Calculated properties

We ran hybrid DFT (HSE06) on a Ge_Al center in AlAu [P-6m2] (1/12 substitution) and found that its density of electronic states g(E) within roughly 0.4 eV on either side of the Fermi level is 0.235 states/eV per atom.
We ran DFT (r2SCAN) on a Zn_Ag center in In3Ag2Au3 [P63/mcm] (1/8 substitution) and found that its density of electronic states g(E) within roughly 0.4 eV on either side of the Fermi level is 0.279 states/eV per atom.
When a Na_Ta center (3-fold site) in AlTa4C3 [P63/mmc] (Na doping level: 3.12%) is calculated with DFT (r2SCAN), the density of electronic states g(E) within roughly 0.4 eV on either side of the Fermi level is 0.256 states/eV per atom.
We ran r²SCAN+D3(BJ)-ATM on a neutral Ag-on-Ru antisite in RuAgCuO4 [Imma] (28-atom cell) (remark: doubtful) and found that its density of electronic states g(E) within roughly 0.4 eV on either side of the Fermi level is 0.389 states/eV per atom, its spin polarization near the Fermi level is 12.87 %, its net spin magnetic moment per cell is 3.168 Bohr magnetons and its highest spin moment of any atom is 1.429 Bohr magnetons.
When a Mn_Zr center in WC-type ZrTe (1/18 substitution) is calculated with DFT (r2SCAN), the density of electronic states g(E) within roughly 0.4 eV on either side of the Fermi level is 0.311 states/eV per atom, the spin polarization near the Fermi level is 18.03 %, the net spin magnetic moment per cell is 3.763 Bohr magnetons and the highest spin moment of any atom is 4.305 Bohr magnetons.
When Cl substituting for S (site 3 of 3) in Ti2Pt2S3Se5 [Pm] (8.33% Cl) is calculated with r²SCAN+D3(BJ), the density of electronic states g(E) within roughly 0.4 eV on either side of the Fermi level is 0.340 states/eV per atom.
When Zr substituting for La (next to 4 Cu, 10 Ge and 1 Pt) in La2PtCuGe4 [C2] (1 in 8) is calculated with AM05, the density of electronic states g(E) within roughly 0.4 eV on either side of the Fermi level is 0.354 states/eV per atom.
When NbSe2 [P63/mmc] is calculated with HSE06+D3(BJ), the density of electronic states g(E) within roughly 0.4 eV on either side of the Fermi level is 0.521 states/eV per atom.
We ran hybrid DFT (HSE06) on Al4NiRh2Ru [Amm2] and found that its density of electronic states g(E) within roughly 0.4 eV on either side of the Fermi level is 0.191 states/eV per atom.
We ran DFT-PBEsol on Zn substituting for Cu in RbUCuS3 [Cmcm] (1 in 6) and found that its density of electronic states g(E) within roughly 0.4 eV on either side of the Fermi level is 0.996 states/eV per atom, its spin polarization near the Fermi level is 97.13 %, its net spin magnetic moment per cell is 13 Bohr magnetons and its highest spin moment of any atom is 1.890 Bohr magnetons.
When a neutral Pd-on-Bi antisite in Pd3Bi2S2 [I213] (28-atom cell) is calculated with DFT (LDA), the density of electronic states g(E) within roughly 0.4 eV on either side of the Fermi level is 0.335 states/eV per atom.
When Mn5Si3-type Zr5Si3 is calculated with HISS, the density of electronic states g(E) within roughly 0.4 eV on either side of the Fermi level is 0.334 states/eV per atom.
We ran r²SCAN+SOC on AgAuRhY [Pmmm] (remark: doubtful) and found that its density of electronic states g(E) within roughly 0.4 eV on either side of the Fermi level is 0.197 states/eV per atom.
We ran hybrid DFT (HSE06) on a V_Pd^× center (site 1 of 3) in AuPd4Ba2Sb3 [P-4m2] (30-atom supercell) and found that its density of electronic states g(E) within roughly 0.4 eV on either side of the Fermi level is 0.405 states/eV per atom.
When a Si_Pd^× center in Pd2Ca2Si [Fdd2] (30-atom supercell) is calculated with optB88-vdW, the density of electronic states g(E) within roughly 0.4 eV on either side of the Fermi level is 0.403 states/eV per atom.
We ran r²SCAN+rVV10+SOC on a Zr_Ta center in Al5Ni2Ta [I4/mmm] (1/5 substitution) and found that its density of electronic states g(E) within roughly 0.4 eV on either side of the Fermi level is 0.276 states/eV per atom.